{"formula": "lanthanum silver oxysulfide (LaAgOS)", "sg": "P3m1", "case": "biaxially strained by -1.6% in the (0001) plane", "xc": "PET-OMat-S (machine-learned potential)", "lowest zone-centre optic mode frequency (negative when imaginary) [1/cm]": 31.79}